Compound	Case	Method	Remark	Result
ligand exchange [Nb(SO4)(OH)3(H2O)2] + HSO4⁻ + H⁺ → [NbO(HSO4)(SO4)(H2O)3] + H2O in water	ligand, in any protonation state: sulfate	PBE0-D3(BJ)/SMD//B3LYP-D4 with 12 explicit outer waters	not checked against measurements, and ωB97M-V/SMD's mean absolute error on binding constants is 2.5 log units	log10 of the equilibrium constant at 25 °C -5.9
bare monoclinic HfO2(001)	ordered monolayer of the thiol C7H8S (R-SH → RS* + H*, R = benzyl, H* on a surface anion), 2.53 molecules per nm², 2 per cell	BEEF-vdW on rev-vdW-DF2 geometries	this kind of calculation missed its lab check; such changes were mostly too negative; the surface may rebuild to a lower form; includes a rearrangement of the surface	change in work function on coating (the step in the vacuum level, with no band bending) -0.52 eV
amorphous InZnO_x (In/Zn = 1/5)	Zn atom (bonded to 4 O; to 3 O without the defect; 2.53 Å from the defect) at interstitial H (charge -1; as a hydroxyl; nearest metals Zn at 2.3 Å, Zn at 2.5 Å, Zn at 2.5 Å, Zn at 2.5 Å and In at 2.8 Å)	DFT (r2SCAN)	such values missed their lab check; a learned potential made the glass; it may ionize in a larger cell; metals trap two of the electrons, and in HSE06 such forms are almost never as stable as charge +1; includes a lasting rearrangement of the glass; the sign means little, as η is near 1	quadrupole coupling C_Q of ⁶⁷Zn -24.3 MHz; field-gradient asymmetry η 0.98
gaseous CoCp(CO)(NMe3)⁺	doublet, cation of: carbonyl(cyclopentadienyl)(trimethylamine)cobalt	ωB97X-D3(BJ)	-	shortest Co-C distance (center to ligand) 1.835 Å; longest Co-C distance (center to ligand) 2.137 Å; Co-N distance 2.004 Å; C-Co-Cp angle 124 degrees; C-Co-N angle 98 degrees; Cp-Co-N angle 136 degrees
amorphous SiOCN with 11% H (modelled as Si40O40N18C10H14)	reaction Si-C + HBr → Si-Br + H-C of one molecule with one Si-C bond, at one 1.86 Å bond picked as typical, with the attacked Si bonded to 2 O, 1 N and 1 C, and the leaving C to 2 H and 2 Si at angles of 109°, 110° and 112° to the bond, before the molecule comes	r²SCAN+rVV10	the glass is a bond-switching model	Bader charge of the attacked Si 3.12 e; Bader charge of the leaving C -1.48 e
C dangling bond (backed by three Si, a C adatom over a second-layer C) with added H near the interface of nitrided SiO2 on the polar faces of 4H-SiC	0.4 Å into the amorphous SiO2 from interface 1, the Si face, (0001), of 4H-SiC against nitrided SiO2	DFT (r2SCAN)	one site in one model; a lower structure may be missing; the same calculation in HSE06 missed its lab check	binding energy (positive if bound) relative to interstitial H 4.9 Å into the 4H-SiC (Fermi level at the VBM of 4H-SiC) 1.18 eV; binding energy (positive if bound) relative to interstitial H 4.9 Å into the 4H-SiC (Fermi level at mid-gap of 4H-SiC) 3.79 eV; binding energy (positive if bound) relative to interstitial H 4.9 Å into the 4H-SiC (Fermi level at the CBM of 4H-SiC) 3.41 eV
reaction Al(CH3)3* → Al(CH3)2* + CH3* on Al-terminated θ-CuAl2(001) precovered with 2.2 Me-amd per nm²	1.83 nm² cell, Me-amd: N,N'-dimethylacetamidinate	harmonic transition-state theory on RPBE//rev-vdW-DF2	the layer has a lower arrangement that the search missed	log10 of the backward rate constant in s⁻¹ (300 °C, per site at unit coverages) 4.7; log10 of the reaction probability per collision from the gas (300 °C, if the layer doesn't block it) -14.8
formation of Nb(CH2)(CH3)2Cl2 and CH4 from Nb(CH3)3Cl2 and CH3 via gas-phase abstraction	-	ωB97M-V//ωB97X-D3(BJ)	this method missed its lab check on transition metals' reaction enthalpies; a species has a lower, rearranged form	reaction enthalpy at 298 K -33.6 kJ/mol; Gibbs energy of reaction at 100 °C and 1 bar -35.3 kJ/mol; Gibbs energy of reaction at 200 °C and 1 bar -35.9 kJ/mol; Gibbs energy of reaction at 300 °C and 1 bar -36.4 kJ/mol; Gibbs energy of reaction at 400 °C and 1 bar -36.9 kJ/mol